HSE06@PBE gives Ga3O4Cl (P4/mmm) a calculated E_g of 1.5 eV.
r²SCAN0 gives NiPS3 (nickel phosphorus trisulfide) (C2/m) ((001) in-plane biaxial strain of -0.75%) a calculated E_g of 4.1 eV. In the lab, unstrained NiPS3 (monoclinic, C2/m) shows an optical gap of 1.6 eV.
r²SCAN predicts that ordered ZnS0.5Se0.5 (P-4m2) has a calculated E_g of 2.2 eV.
PBE gives CrTiSr2O6 (P4/mmm) a calculated E_g of 0.0 eV.
PBE predicts that Sn6Cu2Pd3Co (P-3m1) (-3% [0001] uniaxial strain, lateral dimensions fixed) has a calculated E_g of 0.0 eV.
LDA gives PtHfSe4 (P2/m) (pressure: 4 GPa) a calculated E_g of 0.0 eV.
LAK predicts that VMn2BiO7 (Cm) ((001) in-plane biaxial strain of -2%) has a calculated E_g of 1.1 eV.
LDA gives Ge2As2Te5 (P-3m1) (remark: doubtful: the k-points may have missed a band edge, or a crossing of bands) a calculated E_g of 0.3 eV.
PBEsol predicts that Pt2Mn5Re (P4/mmm) ((001) in-plane biaxial strain of +3%) has a calculated E_g of 0.0 eV.
PBEsol+D3(BJ) gives Bi5SbTe6 (P3m1) ((0001) in-plane biaxial strain of +1.5%) (remark: doubtful: so small a gap may close between the k-points) a calculated E_g of 0.0 eV.
WC predicts that TiSn3S4Se4 (C2/m) (+3% biaxial strain in the (010) plane) has a calculated E_g of 0.0 eV.
r²SCAN gives alpha-quartz germanium dioxide (P3_121) a calculated E_g of 4.2 eV. In experiments on it, the band gap is 6.6 eV (hexagonal, quartz type).
WC predicts that Al4P3Bi (Amm2) has a calculated E_g of 0.0 eV.
HSE06 predicts that a sheet of CoCl2 (+4% uniaxial strain along a shortest lattice vector) has a calculated E_g of 3.7 eV.
PBEsol gives InGaAlP3 (P3m1) (-1% biaxial strain in the (0001) plane) a calculated E_g of 1.1 eV.
PBE gives HgCdSSe (R3m) (uniaxially strained by +1.6% along [0001]) a calculated E_g of 0.0 eV.
HSEsol gives a two-dimensional structure of BiSbTe3 (isotropic in-plane strain of +3.2%) a calculated E_g of 0.8 eV.
PBE+D4 predicts that In2S2Se (Cc) (remark: doubtful: so small a gap may close between the k-points) has a calculated E_g of 0.1 eV.
PBEsol gives Li2PbO3 (lithium metaplumbate) (Cmc2_1) a calculated E_g of 1.1 eV.
GW (G0W0@PBEsol) gives AlGa2P3 (I-4m2) a calculated E_g of 2.2 eV.
PBEsol gives SnSi2Ge3 (Cc) a calculated E_g of 0.4 eV.
AM05 gives Cd4GeSiO8 (P3m1) a calculated E_g of 1.0 eV.
LDA gives ordered Ga0.5Al0.5 (R-3m) (shear strain of +3% between the [1-100] and [0001] directions) a calculated E_g of 0.0 eV.
HSE06@PBE predicts that SnMgSe2 (P4mm) has a calculated E_g of 0.9 eV.
WC predicts that NiAs-type MoN (P63/mmc) (+0.75% biaxial strain in the (11-20) plane) has a calculated E_g of 0.0 eV. Measurements on unstrained MoN (phase not stated) find a band gap of 0 eV (a metal, no gap).
LDA (VWN) gives SrCd3F8 (Pm-3m) a calculated E_g of 3.3 eV.
HSE06@PBE predicts that CdGe2SiS5 (Cm) has a calculated E_g of 0.6 eV.
PBE0 gives AlSc3Y2N6 (C2/m) a calculated E_g of 1.9 eV.
LDA predicts that MoTiCN (P3m1) (uniaxially strained by -1% along [0001]) has a calculated E_g of 0.0 eV.
r²SCAN predicts that SnCdCu2O4 (C2/m) (biaxially strained by +1.5% in the (001) plane, cell otherwise fixed) has a calculated E_g of 0.3 eV.
PBE gives low cristobalite (silica) a calculated E_g of 5.5 eV. Experiment gives SiO2 (phase not stated) a band gap of 9.0 eV (300 K).
mBJ predicts that BiLaLi2S4 (C2/m) (at the lattice parameters of Li2YBiS4) has a calculated E_g of 2.3 eV.